Computed values

| Crystal | Space group | Functional | Result |
|---|---|---|---|
| AuFe$_4$Hf | F$\bar{4}$3m, cubic | r²SCAN | states at the Fermi level per eV per atom of its element (Hf 5d) 0.47; states at the Fermi level per eV per atom of its element (Fe 3d) 0.29; states at the Fermi level per eV per atom of its element (Au 5d) 0.063 |
| AlLa$_2$Ni$_4$Si | P$\bar{3}$m1, trigonal | r²SCAN | states at the Fermi level per eV per atom of its element (La 5d) 0.77; states at the Fermi level per eV per atom of its element (La 4f) 0.092; states at the Fermi level per eV per atom of its element (Ni 3d) 0.54; states at the Fermi level per eV per atom of its element (Al 3p) 0.77; states at the Fermi level per eV per atom of its element (Si 3p) 0.50 |
| Fe$_{14}$MnV | Cmmm, orthorhombic | r²SCAN | states at the Fermi level per eV per atom of its element (V 3d) 0.30; states at the Fermi level per eV per atom of its element (Mn 3d) 0.72; states at the Fermi level per eV per atom of its element (Fe 3d) 0.57 |
| Au$_2$Ga$_2$Mg$_2$Sr | R$\bar{3}$m, rhombohedral | r²SCAN | states at the Fermi level per eV per atom of its element (Sr 4d) 0.50; states at the Fermi level per eV per atom of its element (Au 5d) 0.070; states at the Fermi level per eV per atom of its element (Ga 4s) 0.032; states at the Fermi level per eV per atom of its element (Ga 4p) 0.68 |